## IrPtSi2 (iridium platinum silicide) (Pmc21)
DFT-LDA results
density of electronic states g(E) within roughly 0.2 eV on either side of the Fermi level: 0.149 states/eV per atom

## V2CO (P4/mmm), on the lattice of V2CN
DFT (PBE) results
density of electronic states g(E) within roughly 0.2 eV on either side of the Fermi level: 0.770 states/eV per atom
mean Fermi velocity ⟨v_F⟩: 3.420 10⁵ m/s
spin polarization near E_F: 9.99 %
largest atomic spin magnetic moment: 0.878 μB

## NbV (Cmmm)
DFT (PBEsol) results
density of electronic states g(E) within roughly 0.2 eV on either side of the Fermi level: 1.537 states/eV per atom
mean Fermi velocity ⟨v_F⟩: 4.160 10⁵ m/s

## Cu4InBi (P-6m2), on the lattice of Co4InBi
SCAN results
density of electronic states g(E) within roughly 0.2 eV on either side of the Fermi level: 0.272 states/eV per atom

## Fe2CoPd (P4/mmm)
DFT (PBEsol) results
density of electronic states g(E) within roughly 0.2 eV on either side of the Fermi level: 0.754 states/eV per atom
mean Fermi velocity ⟨v_F⟩: 3.308 10⁵ m/s
spin polarization near E_F: -60.89 %
largest atomic spin magnetic moment: 2.792 μB

## intermetallic NbMo3 (Pm-3n)
DFT (PBEsol) results
density of electronic states g(E) within roughly 0.2 eV on either side of the Fermi level: 0.774 states/eV per atom

## NiAs-type CoAs
LAK results
density of electronic states g(E) within roughly 0.2 eV on either side of the Fermi level: 0.590 states/eV per atom
mean Fermi velocity ⟨v_F⟩: 5.048 10⁵ m/s

## Ba2Mn3As2O2 (I-4m2), uniaxial strain ε = -2% along [110]
DFT (PBE) results
density of electronic states g(E) within roughly 0.2 eV on either side of the Fermi level: 0.394 states/eV per atom
largest atomic spin magnetic moment: 3.652 μB

## Ta3Nb3Pb2 (R32), -1.2% biaxial strain in the (0001) plane
DFT (PBE) results
density of electronic states g(E) within roughly 0.2 eV on either side of the Fermi level: 1.257 states/eV per atom
strain energy E_s: 1.310 meV per atom
average in-plane normal stress (+ tensile, − compressive): 0.373 GPa

## Zr2TiVSi4 (zirconium titanium vanadium silicide) (Pmm2), 3 GPa
r2SCAN meta-GGA results
density of electronic states g(E) within roughly 0.2 eV on either side of the Fermi level: 0.466 states/eV per atom

## MnCoB2 (Pmn21), +1% uniaxial strain along [100]
DFT (PBEsol) results
density of electronic states g(E) within roughly 0.2 eV on either side of the Fermi level: 0.511 states/eV per atom
spin polarization near E_F: -48.68 %
largest atomic spin magnetic moment: 1.656 μB
strain energy E_s: 0.866 meV per atom
uniaxial tensile stress (negative in compression): 3.633 GPa

## ordered PtNiGe0.5Si1.5 (Pm)
revPBE results
density of electronic states g(E) within roughly 0.2 eV on either side of the Fermi level: 0.270 states/eV per atom